Computed values

| formula | symmetry | system | lab value | functional | remark | net magnetization [μB/atom] |
|---|---|---|---|---|---|---|
| Pr₂SeH₄ | R3̄m, No. 166 | - | - | PBEsol | - | 0.57 |
| Mn₃B₄ | Immm, No. 71 | - | - | r2SCAN | - | 1.01 |
| RhCo₅Ni₄ | P3m1, No. 156 | - | - | MS-PBEl | - | 1.24 |
| PuIn3 | Pm-3m | - | - | r2SCAN | not the ground state | 1.39 |
| Lu₂CrAlO₆ | P4/mmm, No. 123 | - | - | r²SCAN+rVV10 | not the ground state | 0.30 |
| TaIrCo₄ | F4̄3m, No. 216 | under biaxial strain of -0.75% in the (001) plane | - | HSE06 | - | 1.32 |
| Cu₂MoCl₆ | R3̄, No. 148 | under biaxial strain of -0.75% in the (0001) plane | - | r²SCAN+D3(BJ) | - | 0.22 |
| copper metavanadate | P1̄, No. 2 | under biaxial strain of -1.6% in the (001) plane | - | PBEsol+U | - | 0.11 |
| GdBi₂O₄Cl | P4/mmm, No. 123 | -3% biaxial strain parallel to (001), zero out-of-plane strain | - | PBEsol | - | 0.88 |
| NbCu7 | Fm-3m | - | - | r2SCAN | - | 0.24 |
| Zr4CrN5 | R-3m | +2.4% uniaxial strain along [0001] | - | TASK | - | 0.23 |
| VZr₄S₆Se₄ | P3m1, No. 156 | - | - | HSE06 | - | 0.07 |
| Dy₂CuGa | P4/mmm, No. 123 | uniaxial ε_[001] = -2.25%, ε⊥ = 0 | - | HSE06 | not the ground state | 2.64 |
| Ir5Co | Amm2 | spins parallel | - | r2SCAN | - | 0.48 |
| YPtMn | Pmma | - | - | PBEsol+SOC | not the ground state | 0.53 |
| YbFe₂O₄ | R3̄m, No. 166 | - | - | SOGGA11 | 4f moments left out | 1.10 |
| nickel metavanadate | Cmmm, No. 65 | - | - | r2SCAN | - | 0.22 |
| SnV₂S₆ | C2/m, No. 12 | AFM stacking of FM (010) layers | - | LDA | - | 0.00 |
| Ni8FeCo | Cmmm | - | - | PBEsol | - | 0.91 |
| MnCu₇ | I4/mmm, No. 139 | keeping the MnPt₇ lattice | - | r2SCAN | - | 0.00 |
| Co₂PtIr₂Al₃ | Pmm2, No. 25 | keeping the Co₂PtNi₂Al₃ lattice | - | r2SCAN | - | 0.17 |
| ZrCo₂P₂ | I4/mmm, No. 139 | - | - | PBEsol | - | 0.20 |
| ReCo₂Si | Fm3̄m, No. 225 | - | - | r2SCAN | - | 1.19 |
| Mn₃Ge | Pm3̄m, No. 221 | [001] axis strained uniaxially by +3% | unstrained Mn3Ge (D0_22, I4/mmm): saturation moment per atom = 0.23 μB (298 K, composition Mn3.4Ge) | PBEsol | - | 1.26 |